Crystal & Symmetry & System & Functional & Remark & Result \\
\hline
NbTe$_2$ & P$\bar{6}$m2, #187 & sheet, thickness 1 layer & r²SCAN & doubtful: it includes the strain energy of another functional's geometry & formation energy -0.50 eV per atom \\
BaGaBO3F2 & P63/m & - & AM05 & - & computed widest gap near the Fermi level 5.310 eV; computed gap between filled and empty levels 5.310 eV \\
RuSe$_2$ & C2/m, #12 & sheet, thickness of 3 layers & r2SCAN+D3(BJ) & - & cleavage energy 0.48 J/m² \\
Ni5Ag3 & Cmmm & - & EAM (force field) & - & bulk modulus 122 GPa \\
delta-Al3Ni2 & P-3m1 & (11-20) surface, 6.0 Å film & GGA-PBEsol & - & work function 4.74 eV \\
Nb4CuSi & P4/mcc & Pd substituting for Cu, 1 in 8 & HSE & - & substitution energy -0.58 eV \\
La$_2$CrIr$_3$P$_4$ & P$\bar{4}$m2, #115 & neutral Cr antisite on the P site (site 1 of 3), supercell size: 30 atoms, reference: pure elements & mBEEF & not the ground state; doubtful: it includes the strain energy of another functional's geometry & formation energy 2.06 eV \\
monoclinic Mo2ReS5Te & Cm, no. 8 & - & rVV10 & - & density of states within about 0.4 eV of the Fermi level 0.359 states/eV per atom \\
Sr$_2$HfPtO$_6$ & C2/m, #12 & Bi substituting for Hf, substitution level 1/4 & HSE & doubtful: it includes the strain energy of another functional's geometry & substitution energy 9.75 eV \\
Nb$_6$WRh & Pm$\bar{3}$, #200 & Mo substituting for W, substitution level 1/4 & r²SCAN & - & density of states within about 0.4 eV of the Fermi level 0.942 states/eV per atom \\
Fr$_3$Cu$_2$AgSb$_2$ & C2/m, #12 & - & r²SCAN & - & bulk modulus 18 GPa \\
LaYCu2O2Te2 & P4mm & P substituting for Te (site 2 of 2), 1 in 8 & HSE & - & computed widest gap near the Fermi level 1.850 eV; computed gap between filled and empty levels 0.000 eV \\